Computed values

Compound & Case & Method & Remark & Result \\
\hline
a-Al$_{2}$O$_{3}$ with F at an areal density of 7.2 × 10¹⁴ cm⁻² & etch step *AlF2 + *O + HF(g) + HF(g) → *AlF2-F + *O-H + HF(g) (HF splitting its H-F bond over AlF2 and O, with a second HF as the proton's relay), at a site with one Al that starts bonded to F at 1.65, F at 1.72, O at 1.79 and O at 1.82 Å, 1.11 nm² cell & RPBE//r2SCAN+rVV10 & not checked against measurements; a better way to the gas may need less; one patch of a glass that a learned potential made; one site of one small amorphous model; the surface is metastable, as it has a lower form & energy required to desorb the volatile reaction product 0.42 eV \\
amorphous SiO2 with 4.1 F per nm² & etch step (*O)SiF3 + COF2(g) → *OCOF + SiF4(g) (COF2 breaking the last Si-O back bond; once the site has reacted with 2 HF), at the Si that starts bonded to F at 1.56, F at 1.57, F at 1.57 and O at 1.60 Å, whose 1.60 Å bond breaks, 1.45 nm² cell & HSE06-D3(BJ)//r2SCAN+rVV10 with a CCSD(T) cluster correction & not checked against measurements; a better way to the gas may need less; one patch of a glass that a learned potential made; one site of one small amorphous model; the surface is metastable, as it has a lower form & energy required to desorb the volatile reaction product 0.39 eV \\
Si(100)-2×1 fully terminated by H–Si–Si–H dimers & reaction Si-H* + Al(acac)3 → Si-Al(acac)2* + Hacac (ligand exchange on a hydrogen-ended surface), 1.18 nm² cell & rev-vdW-DF2//r2SCAN+rVV10 & not checked against measurements; includes a rearrangement after desorption & energy change on desorption of the product molecule (adsorbed → gas) -0.23 eV \\
bare monoclinic ZrO2(-111) & etch step *OH + *OH → *O + H2O(g) (H2O forming from OH and a neighbouring OH; once the site has reacted with 2 HCl), 1.33 nm² cell & rev-vdW-DF2//r2SCAN+rVV10 & not checked against measurements; a better way to the gas may need less & energy of the desorbed gaseous product relative to its adsorbed state 1.84 eV \\
hydroxylated β-Ga2O3(010), with 5.8 terminal OH and 5.8 bridging OH per nm² & reaction O-Sn(NMe2)3* + H2O → O-Sn(NMe2)2(OH)* + HNMe2 (co-reactant's ligand exchange; following O-H* + Sn(NMe2)4 → O-Sn(NMe2)3* + HNMe2; the grafted Sn is bonded to one O and one OH of the surface), 1.37 nm² cell & rev-vdW-DF2//r2SCAN+rVV10 & not checked against measurements; includes a rearrangement after desorption; the reference surface relaxed to a lower form & energy needed to release the adsorbed product into the gas phase -0.16 eV \\
hydroxyl-covered (0001) face of hexagonal La$_{2}$O$_{3}$ with an areal density of 10.0 OH nm⁻² & reaction O-H* + Zr(NEtMe)4 → O-Zr(NEtMe)3* + HNEtMe (first ligand exchange), 1.20 nm² cell & ωB97M-V//r2SCAN+rVV10 & not checked against measurements; includes a rearrangement after desorption & energy needed to release the adsorbed product into the gas phase -0.17 eV \\
β-Si3N4(0001) with 6.0 NH2 and 6.0 NH per nm² & reaction Si-N-H* + Ti(NMe2)4 → Si-N-Ti(NMe2)3* + HNMe2 (next cycle's ligand exchange; following N-H* + SiCl4 → N-SiCl3* + HCl and then N-SiCl3* + NH3 → N-SiCl2(NH2)* + HCl and then N-SiCl2(NH2)* + NH3 → N-SiCl(NH2)2* + HCl and then N-SiCl(NH2)2* + NH3 → N-Si(NH2)3* + HCl; the grafted Si is bonded to one NH of the surface), 1.50 nm² cell & r2SCAN+rVV10 & not checked against measurements; includes a rearrangement after desorption & energy change on desorption of the product molecule (adsorbed → gas) -0.15 eV \\
F-terminated m-HfO$_{2}$(-111) (18.3 F nm⁻²) & etch step *HfF4 + *O + HF(g) + HF(g) → *HfF4-F + *O-H + HF(g) (HF splitting its H-F bond over HfF4 and O, with a second HF as the proton's relay), at a site where one Hf atom starts bonded to O at 1.96, O at 1.98, O at 2.22, F at 2.01, F at 2.05, F at 2.14, F at 2.34 Å, 1.31 nm² cell & RPBE//r2SCAN+rVV10 & not checked against measurements; a better way to the gas may need less; the product is barely a minimum; the surface is metastable, as it has a lower form & energy of the desorbed gaseous product relative to its adsorbed state 0.11 eV \\